Calculated properties

Compound  System  Theory  Remark  Longitudinal surface stress along the 5.08 Å edge of the surface cell (negative if compressive) [N/m]  Surface stress in the in-plane direction orthogonal to the 5.08 Å edge of the surface cell (positive values tensile) [N/m]  Absolute in-plane shear surface stress parallel to the 5.08 Å cell edge [N/m]
slab model of the tetragonal ZrO2 (110) surface (P42/nmc, free-standing, 6 cation layers)  indexed on a 3.6 × 3.6 × 5.2 Å cell, with 2 × (O replaced by 2 F) on each face per 26 Å² cell  r2SCAN+rVV10  not checked against measurements; it may have no barrier to the lower form; only metastable  -0.19  -2.97  0.08